Formula; Space group; Functional; Remark; Result; expt.
B6As; R-3m; HSE06; -; computed VBM–CBM gap 3.4 eV; band gap = 3.2 eV
tetragonal In3LiRh4; I4/mmm, tetragonal; r²SCAN; -; "reflectance at 450 nm 53 %; reflectance at 550 nm 55 %; reflectance at 633 nm 53 %; reflectance at 650 nm 53 %"; -
triclinic H4Mg7O24P6; P-1, triclinic; r²SCAN; -; "average Bader volume per Mg atom 4.8 Å3; average Bader volume per H atom 1.2 Å3; average Bader volume per P atom 2.7 Å3; average Bader volume per O atom 15.0 Å3"; -
RbLiGa2Cl8; R-3; r2SCAN+rVV10; -; formation energy per atom -1.7 eV atom⁻¹; -
orthorhombic F3Fr; P212121, orthorhombic; r2SCAN shifted to the HSE06 gap; -; "threshold energy for direct absorption of 1 per micrometer 4.22 eV; computed offset of the absorption onset above the band gap 0.03 eV; threshold energy for direct absorption of 10 per micrometer 4.30 eV; absorption coefficient at 589 nm from direct transitions 0.00 per μm; maximum theoretical PV efficiency for a 0.5-micrometer-thick absorber (direct absorption only) 0.0 %"; -
C14H17Cl3CuN2O2; P-1; r2SCAN+rVV10; -; "electron occupation of the 2p subshell per nitrogen atom 3.3; nitrogen 2p band centre (filled states only, valence band top at zero) -4.83 eV; electron occupation of the 1s subshell per hydrogen atom 0.6; hydrogen 1s band centre (filled states only, valence band top at zero) -5.27 eV; electron occupation of the 3d subshell per copper atom 9.3; copper 3d band centre (filled states only, valence band top at zero) -2.75 eV"; -
orthorhombic AlTiZn6; Cmmm, orthorhombic; r²SCAN; -; "wavelength of the reflectance dip 460 nm; reflectance R(λ_dip) 60 %"; -
tetragonal Al4Au3La2Rh; P-4m2, tetragonal; r²SCAN; -; "Im ε_inter at ħω = 3 eV 7.6; Im ε_inter at ħω = 5 eV 7.7"; -
trigonal F6NiSrZn; P-31c, trigonal; r2SCAN+U; -; "average Bader volume per Sr atom 17.6 Å3; average Bader volume per Zn atom 8.5 Å3; average Bader volume per Ni atom 8.7 Å3; average Bader volume per F atom 15.2 Å3"; -
Mo2Fe3Si; P63/mmc; r²SCAN; -; "spectral width of the hyperbolic regime 0.00 eV; interband ε2 averaged over 800–2500 nm 48"; -
monoclinic Bi2La6SbTe3; C2/m, monoclinic; r2SCAN+rVV10; -; "Bi 6p-band center vs. EF (occupied states) -2.34 eV; electron occupation of the 5s subshell per antimony atom 1.5; Sb 5s-band center vs. EF (occupied states) -9.33 eV; electron occupation of the 5p subshell per antimony atom 3.7; Sb 5p-band center vs. EF (occupied states) -2.49 eV; electron occupation of the 5s subshell per tellurium atom 1.6"; -
tetragonal Al3MoPt12; P4/mmm, tetragonal; r²SCAN; -; compression modulus 251 GPa; -
monoclinic BaGe7N10; Pc, monoclinic; r²SCAN; -; "mean net atomic charge of Ba from Bader analysis 1.62 e; mean net atomic charge of Ge from Bader analysis 2.15 e; mean net atomic charge of N from Bader analysis -1.66 e"; -
rhombohedral RuTi3Zr2; R-3m, rhombohedral; r²SCAN; -; "Im ε_inter at ħω = 3 eV 18; Im ε_inter at ħω = 5 eV 10"; -
rhombohedral LaNi2Pt; R-3m, rhombohedral; r²SCAN; -; magnetic moment 0.1 μB per atom; -
K3UV2Se6; C2/m; r2SCAN+rVV10; -; "mean net atomic charge of K from Bader analysis 0.78 e; mean net atomic charge of U from Bader analysis 1.97 e; mean net atomic charge of V from Bader analysis 1.30 e; mean net atomic charge of Se from Bader analysis -1.15 e"; -
cubic CMg2Ni6; Fm-3m, cubic; r²SCAN; -; "Im ε_inter at ħω = 3 eV 11; Im ε_inter at ħω = 5 eV 5.8"; -
hexagonal Bi2RhTi6; P-62m, hexagonal; r²SCAN; -; "average Bader volume per Ti atom 13.4 Å3; average Bader volume per Rh atom 26.8 Å3; average Bader volume per Bi atom 31.5 Å3"; -
C17H17FO2; P-1; r²SCAN; -; r2SCAN band gap without spin-orbit coupling 2.75 eV; -
ScZr2Ni9; P4/mmm; r²SCAN; metallic, and in good metals electrons carry most of the heat; "B/G 2.05; speed of longitudinal sound waves 5.96 km/s; vt 3.24 km/s; mean sound velocity vm 3.61 km/s; θD 462 K; κph,min 1.3 W/m-K"; -
trigonal Fe2Ga3; P-3m1, trigonal; r²SCAN; -; "principal component of the electric field gradient at the iron site 0.60 ×10²¹ V/m²; Fe quadrupolar asymmetry parameter ηQ 0.00"; -
monoclinic Ir2La2Sn; C2/c, monoclinic; r²SCAN; -; "reflectance at 450 nm 47 %; reflectance at 550 nm 49 %; reflectance at 633 nm 50 %; reflectance at 650 nm 50 %"; -
Na2HgThS4; P2/m; HSE06; -; "computed smallest direct gap 2.16 eV; computed Eg^SOC 1.96 eV; computed smallest direct gap including spin–orbit coupling (SOC) 2.14 eV"; -
hexagonal GaGe2Hf3Ir3; P-62m, hexagonal; r²SCAN; -; "Im ε_inter at ħω = 0.5 eV 9.2; Im ε_inter at ħω = 0.75 eV 25; Im ε_inter at ħω = 1 eV 16; Im ε_inter at ħω = 1.25 eV 14; Im ε_inter at ħω = 1.5 eV 19; Im ε_inter at ħω = 2 eV 20"; -